{"formula": "C4H10BN3", "sg": "#14", "xc": "HSE", "computed least direct gap [eV]": 6.21, "computed band gap with spin-orbit coupling [eV]": 6.12}
{"formula": "Sr2MnTeO6", "sg": "I4/m", "xc": "HSE", "computed least direct gap [eV]": 2.48, "computed band gap with spin-orbit coupling [eV]": 2.49}